[r2SCAN] Y3Pd2Ga3Ge (space group P-62m): Bader partial charge averaged over Y sites = 1.68 e, Bader partial charge averaged over Pd sites = -1.50 e, Bader partial charge averaged over Ga sites = -0.35 e, Bader partial charge averaged over Ge sites = -0.98 e
[r2SCAN] Sr3Pd2Zn3 (space group Cmcm): Bader partial charge averaged over Sr sites = 1.30 e, Bader partial charge averaged over Pd sites = -1.25 e, Bader partial charge averaged over Zn sites = -0.46 e
[r2SCAN] K3LiCr2O8 (space group P-3m1): Bader partial charge averaged over K sites = 0.87 e, Bader partial charge averaged over Li sites = 0.92 e, Bader partial charge averaged over Cr sites = 2.16 e, Bader partial charge averaged over O sites = -0.98 e
[r2SCAN] MgPd14As (space group Amm2): Bader partial charge averaged over Mg sites = 1.62 e, Bader partial charge averaged over Pd sites = -0.12 e, Bader partial charge averaged over As sites = 0.05 e
[r2SCAN] U2PtC2 (space group I4/mmm): Bader partial charge averaged over U sites = 1.89 e, Bader partial charge averaged over Pt sites = -0.70 e, Bader partial charge averaged over C sites = -1.54 e
[r2SCAN] Hf2FeGa (space group P4/mmm): Bader partial charge averaged over Hf sites = 1.17 e, Bader partial charge averaged over Fe sites = -1.16 e, Bader partial charge averaged over Ga sites = -1.19 e
[r2SCAN] Mg3ZrPd4 (space group P4/mmm): Bader partial charge averaged over Mg sites = 1.58 e, Bader partial charge averaged over Zr sites = 1.49 e, Bader partial charge averaged over Pd sites = -1.56 e
[r2SCAN] La2NiIr4Ga3 (space group P-4m2): Bader partial charge averaged over La sites = 1.66 e, Bader partial charge averaged over Ni sites = 0.04 e, Bader partial charge averaged over Ir sites = -1.17 e, Bader partial charge averaged over Ga sites = 0.44 e
[r2SCAN] Ti4CrGe3 (space group I4/mcm): Bader partial charge averaged over Ti sites = 1.12 e, Bader partial charge averaged over Cr sites = 0.33 e, Bader partial charge averaged over Ge sites = -1.60 e
[r2SCAN] PbZrO3 (lead zirconate) (space group Pba2): Bader partial charge averaged over Pb sites = 1.37 e, Bader partial charge averaged over Zr sites = 2.66 e, Bader partial charge averaged over O sites = -1.34 e
[r2SCAN] Ba3RhZn3 (space group C2/m): Bader partial charge averaged over Ba sites = 1.05 e, Bader partial charge averaged over Rh sites = -1.21 e, Bader partial charge averaged over Zn sites = -0.65 e
[r2SCAN] LaNi2P2 (space group I4/mmm): Bader partial charge averaged over La sites = 1.57 e, Bader partial charge averaged over Ni sites = 0.04 e, Bader partial charge averaged over P sites = -0.83 e
[r2SCAN] Pd3Te2Se2 (space group C2/m): Bader partial charge averaged over Pd sites = 0.06 e, Bader partial charge averaged over Te sites = 0.21 e, Bader partial charge averaged over Se sites = -0.30 e
[r2SCAN] CaY2Zn2 (space group P4/mbm): Bader partial charge averaged over Ca sites = 1.17 e, Bader partial charge averaged over Y sites = 1.29 e, Bader partial charge averaged over Zn sites = -1.88 e
[r2SCAN] Ba4Al3Sn (space group Pmm2): Bader partial charge averaged over Ba sites = 1.13 e, Bader partial charge averaged over Al sites = -0.90 e, Bader partial charge averaged over Sn sites = -1.81 e
[r2SCAN+U+rVV10] Cu5CdBr12 (space group C2/m): Bader partial charge averaged over Cu sites = 0.81 e, Bader partial charge averaged over Cd sites = 1.06 e, Bader partial charge averaged over Br sites = -0.43 e
[r2SCAN] Y2Au3Ga2 (space group C2/m): Bader partial charge averaged over Y sites = 1.71 e, Bader partial charge averaged over Au sites = -1.03 e, Bader partial charge averaged over Ga sites = -0.17 e
[r2SCAN+rVV10] C30H14F10 (space group P-1): Bader partial charge averaged over C sites = 0.20 e, Bader partial charge averaged over H sites = 0.06 e, Bader partial charge averaged over F sites = -0.67 e
[r2SCAN] Sc6CuZn3 (space group P21/m): Bader partial charge averaged over Sc sites = 1.31 e, Bader partial charge averaged over Cu sites = -2.46 e, Bader partial charge averaged over Zn sites = -1.81 e
[r2SCAN+rVV10] Y4Te3Se2S2 (space group C2/m): Bader partial charge averaged over Y sites = 1.95 e, Bader partial charge averaged over Te sites = -0.85 e, Bader partial charge averaged over Se sites = -1.29 e, Bader partial charge averaged over S sites = -1.35 e
[r2SCAN] Ni3Ir (space group Pmmn): Bader partial charge averaged over Ni sites = 0.17 e, Bader partial charge averaged over Ir sites = -0.51 e
[r2SCAN] CaPdAl2 (space group Cmcm): Bader partial charge averaged over Ca sites = 1.37 e, Bader partial charge averaged over Pd sites = -3.07 e, Bader partial charge averaged over Al sites = 0.85 e
[r2SCAN] BaSn (space group Cmcm): Bader partial charge averaged over Ba sites = 1.19 e, Bader partial charge averaged over Sn sites = -1.19 e
[r2SCAN] CsAl3P6O20 (space group Aea2): Bader partial charge averaged over Cs sites = 0.94 e, Bader partial charge averaged over Al sites = 2.63 e, Bader partial charge averaged over P sites = 3.91 e, Bader partial charge averaged over O sites = -1.61 e
[r2SCAN] Mg3RuRh2Sn3 (space group P-62m): Bader partial charge averaged over Mg sites = 1.59 e, Bader partial charge averaged over Ru sites = -1.26 e, Bader partial charge averaged over Rh sites = -1.59 e, Bader partial charge averaged over Sn sites = -0.12 e
[r2SCAN] Pr5Ru19P12 (space group P-62m): Bader partial charge averaged over Pr sites = 1.59 e, Bader partial charge averaged over Ru sites = -0.15 e, Bader partial charge averaged over P sites = -0.42 e
[r2SCAN] NaAgGa2O4 (space group I-4): Bader partial charge averaged over Na sites = 0.88 e, Bader partial charge averaged over Ag sites = 0.58 e, Bader partial charge averaged over Ga sites = 1.91 e, Bader partial charge averaged over O sites = -1.32 e
[r2SCAN+rVV10] La6As3Te2Se (space group C2/m): Bader partial charge averaged over La sites = 1.59 e, Bader partial charge averaged over As sites = -1.80 e, Bader partial charge averaged over Te sites = -1.36 e, Bader partial charge averaged over Se sites = -1.44 e
[r2SCAN+rVV10] CsKCaCl4 (space group I4mm): Bader partial charge averaged over Cs sites = 0.87 e, Bader partial charge averaged over K sites = 0.90 e, Bader partial charge averaged over Ca sites = 1.57 e, Bader partial charge averaged over Cl sites = -0.83 e
[r2SCAN] Sc4MgRu3 (space group P4/mmm): Bader partial charge averaged over Sc sites = 1.41 e, Bader partial charge averaged over Mg sites = 1.25 e, Bader partial charge averaged over Ru sites = -2.30 e
[r2SCAN+rVV10] C16H28Cl2N4NiO8 (space group P-1): Bader partial charge averaged over N sites = -1.25 e, Bader partial charge averaged over H sites = 0.07 e, Bader partial charge averaged over Ni sites = 1.01 e, Bader partial charge averaged over C sites = 0.25 e, Bader partial charge averaged over O sites = -1.06 e, Bader partial charge averaged over Cl sites = 3.30 e
[r2SCAN] Y2MgRh4Ge3 (space group P-4m2): Bader partial charge averaged over Y sites = 1.80 e, Bader partial charge averaged over Mg sites = 1.55 e, Bader partial charge averaged over Rh sites = -1.16 e, Bader partial charge averaged over Ge sites = -0.17 e